DFT results

Calculations on HfZrV₂Ge₂ (space group I4mm, #107) (at the lattice parameters of HfZrNb₂Ge₂) with mBEEF yield a calculated band gap E_g of 0.00 eV.
With r²SCAN, we obtain for Pd₅Ge (space group C2/m, #12) an enthalpy of formation of -0.28 eV atom⁻¹.